## O vacancy in an m-HfO2(010) stack contacted on both sides by Mo(110) electrodes, 2.2 Å from the electrode's outer plane at interface 2, at a site bonded to 2 Hf + 1 Mo, 9.4×10¹³ per cm²
DFT-PBEsol results
remark: one site in one model
number of Bader electrons that the electrode gains from the defect: 0.67

## amorphous oxide of Ga and Zn in the atomic ratio 2:1, Zn atom (bonded to 5 O; 3.20 Å from the defect) at interstitial H (charge -1; as H on metal; nearest metals Ga at 1.6 Å, Ga at 2.1 Å, Ga at 2.9 Å, Zn at 3.1 Å and Zn at 3.2 Å)
LAK on r²SCAN geometries results
remark: such values missed their lab check; a learned potential made the glass; usually not the lowest form at this charge; includes a lasting rearrangement of the glass
quadrupole coupling C_Q of ⁶⁷Zn: -13.3 MHz

## MoSi2 in I4/mmm, Cu migration by the vacancy mechanism, on Si's site, paired with a vacancy of Si
DFT-r2SCAN results
Bader charge of Cu (in the lowest state): -0.13 e
magnetic moment of Cu (in the lowest state): 0.0 μB
relaxation volume (in the lowest state): -0.9 Å³
shortest Cu-Si distance (in the lowest state): 2.44 Å
shortest Cu-Mo distance (in the lowest state): 2.66 Å

## Sr-doped, O-deficient tetragonal HfO2 (P42/nmc) with Sr on 6.25% of cation sites and compensating vacancies on 3.12% of O sites, stress-free, one quasi-random Hf30Sr2O62 cell
r²SCAN+rVV10 results
remark: not checked against measurements; the tetragonal cell is distorted, and is tetragonal only on average
shortest edge of the pseudocubic cell: 5.091 Å
middle edge of the pseudocubic cell: 5.108 Å
longest edge of the pseudocubic cell: 5.152 Å

## phosphorus–sulfur neutral-atom pair in isolation, lowest electronic state found
scalar-relativistic r²SCAN results
energy of the next electron configuration found above the lowest (0.9 Å apart): 0.94 eV

## bare monoclinic HfO2(001), surface Hf atom (bonded to 4 O, and to O of the adsorbate; 0.8 Å below the adsorbate-free surface's top heavy atom) beside reacted MeOH (split into CH3O (on Hf) and H (on O)), coverage 0.95 per nm²
PBEsol ΔSCF on r²SCAN+rVV10 geometries results
remark: its lab check passed, but had no case like this; the surface is metastable, as it has a lower form; its calibration, in a metal, may not carry over; other products may be lower; less sure for a transition metal in a compound
core-level Hf 4f7/2 binding energy (from the vacuum level of the adsorbate-free surface, calibrated to one measured line): 21.45 eV

## amorphous Si3N4 with 4.3 NH2 and 4.3 NH per nm² versus amorphous SiO2 with 4.1 OH per nm², initial uptake of MoCl5 after the inhibitor acetic acid (100 Pa; a layer with a one-molecule gap in each cell wherever it stays), precursor at 10 Pa
transition-state theory on HSE06-D3(BJ)//r²SCAN+rVV10 (no better than guessing on published processes) results
remark: r2SCAN+rVV10 missed its lab check on sticking probabilities; first steps on ideal surfaces, not a film's selectivity; one patch of a glass that a learned potential made; the slab has a lower form; this approach missed its lab check on selectivity; uptake on Si3N4 is rough
log10 of the uptake rate on Si3N4 over that on SiO2 (250 °C): 5.9

## second intermediate in the aqueous cleavage of the Si-O bond of Si(OSiH3)(OH)2-OSiH3 (a cluster model of SiO2) by H3PO4 with H3O⁺, 3 further explicit waters, etchant at 1 mol/L, its parts already together, associative path; at this point: adduct
ωB97M-V/SMD//B3LYP-D4 results
Si-O Wiberg bond order (bond to the leaving group): 0.41
intrinsic atomic orbital charge on the central Si: 1.88 e
intrinsic atomic orbital charge on the leaving O: -0.85 e

## InLaPt4 in F-43m, cubic, r2SCAN structure
r²SCAN + SOC results
product ρλ of resistivity and mean free path (constant mean free path): 24.1 ×10⁻¹⁶ Ω m²

## electron-induced heterolytic cleavage SiFCl3 → SiCl3⁺ + F⁻ in the gas phase
CCSD(T)//ωB97X-D3(BJ) results
remark: not checked against measurements
thermochemical threshold energy at 0 K: 11.16 eV

## DB_As (back bonds to two Ga) near the interface between Al2O3 and (001)-oriented GaAs with As termination, 0.7 Å into the GaAs from interface 1, the upper As-terminated (001) face of GaAs against Al2O3, total charge 0, reaction: As-H → bare As + H in a nearby bond
r²SCAN + transition-state theory with a kT/h prefactor results
remark: one path at one site in one model; the bonds that change differ from those named; not checked against measurements
log10 of the zero-point-corrected forward rate per second (at 125 °C): -5.8
log10 of the zero-point-corrected forward rate per second (at 400 °C): 2.1
log10 of the zero-point-corrected reverse rate per second (at 125 °C): 7.7
log10 of the zero-point-corrected reverse rate per second (at 400 °C): 10.1

## amorphous SiO2 with 4.1 OH per 100 Å² of surface, reaction [C4H7O2]* + HfCl4 → Cl* + [C4H7O2]HfCl3 at a full inhibitor layer of butanoic acid (bound by nPrCOOH + OH* → C4H7O2* + H2O; 3.4 per nm²), less one molecule per cell,, 1.45 nm² cell
ωB97M-V//r²SCAN+rVV10 results
remark: not checked against measurements; one patch of a glass that a learned potential made; the slab has a lower form
reaction energy (from the separated reactants to the adsorbed products): -0.40 eV

## interstitial vanadium inside the layer in free-standing monolayer 2H-MoTe2
dielectric-dependent range-separated hybrid r²SCAN results
highest stable charge: 1 e
lowest stable charge: -1 e

## a single Rh adatom at a B step (with a triangular microfacet), with Cu in every second site of its edge, of Rh(111)
transition-state theory on PBEsol results
remark: the same calculation in r2SCAN+rVV10 missed its lab check on barriers; the adatom is metastable, as it's lower once it enters or rearranges the surface; the added element's arrangement is assumed
rate per path of hopping along the step's foot (25 °C): 43 s⁻¹
rate per path of hopping along the step's foot (100 °C): 5800 s⁻¹
rate per path of hopping along the step's foot (250 °C): 1.6e+06 s⁻¹
rate per path of hopping along the step's foot (400 °C): 3.5e+07 s⁻¹

## H-covered Si(100)-p(2×1) with all dimers doubly occupied (one H per dimer Si), surface Si atom (bonded to 3 Si, and to Hf of the adsorbate; 0.2 Å above the adsorbate-free surface's top heavy atom) beside the adsorbed product of the step Si-H* + HfCp(NMe2)3 → Si-Hf(C5H5)(NMe2)2* + HNMe2, coverage 0.85 per nm²
HSE06 ΔSCF on r²SCAN+rVV10 geometries results
remark: its lab check passed, but had no case like this; the product may have lower forms
core-level Si 2p3/2 binding energy (from the vacuum level of the adsorbate-free surface, calibrated to one measured line): 103.63 eV
core-level Si 2p3/2 binding-energy shift (relative to the substrate's own line): -0.29 eV

## a 5-atom Al cluster on bare TiN(111), ending in Ti, lowest flat-lying form
DFT-PBEsol results
remark: includes a change of the slab's own moment; the slab's magnetism may be an artefact
shortest Al-Al distance within the cluster: 2.64 Å
shortest distance to a surface Ti atom: 2.65 Å
net Bader charge on the cluster: -1.99 e
net Hirshfeld spin moment on the cluster: 0.0 μB
adhesion energy against the free cluster frozen in this shape (positive if bound): 12.79 eV